When AsSb [P21/m] is calculated with r2SCAN+D3(BJ), the minimum distance from Sb to any other atom is 2.673 angstrom.